First-principles data

crystal  symmetry  case  method  remark  electron effective mass m* [mₑ]
InGa4AlN6  Cm  +2% biaxial strain in the (010) plane, other dimensions held  DFT (PBEsol)  -  0.14
Na2TiMoO6  R3  -3% biaxial strain in the (0001) plane  DFT-LDA  -  0.87
ordered MoS0.5Se1.5  P-3m1  +0.75% (0001) biaxial strain  GFN1-xTB (tight binding)  doubtful: it relaxed to a cell whose proportions differ from the given one's by over 8%  0.98
Sr3GeSe  P3m1  -  GLLB-SC  doubtful  0.22
ordered Mg0.5Hg1.5GeSe4  C2  +1.6% (001) biaxial strain  PBEsol+D3(BJ)  -  0.06
realgar (AsS)  P21/c  +5.4% shear strain between [010] and [001]  DFT-LDA  -  0.79
ordered Ba0.5Ca0.5TiO3  P4/mmm  under uniaxial strain of +1% in the [001] direction  DFT (PBE)  -  0.59
SnGeSi4N8  Pm  +2.4% biaxial strain in the (001) plane  GFN1-xTB (tight binding)  -  1.61
potassium antimonide K3Sb  P63/mmc  pressurized to 1 GPa  vdW-DF2  -  0.10
Sn2HfSiO8  Cmm2  under uniaxial strain of -1.5% in the [010] direction  r2SCAN+rVV10  -  0.34
ordered Zn0.75Hg0.25Te  R3m  -  DFT (PBE)  doubtful: the gap is so narrow that the bands may be inverted  0.03
cotunnite (PbCl2)  -  +2.25% (010) biaxial strain, out-of-plane dimension fixed  DFT (PBE)  doubtful  0.92
ordered Mg0.4Zn0.6O  R3m  pressurized to 6 GPa  DFT (PBE)  -  0.23
W4Se5Te3  P3m1  -0.5% uniaxial strain along [1-100]  r2SCAN+rVV10  doubtful  0.44
Pb2Bi2Se5  P-3m1  -  LDA (VWN)  doubtful: the gap is so narrow that the bands may be inverted  0.13
Al3As2Sb  Cm  -  LAK  doubtful  0.34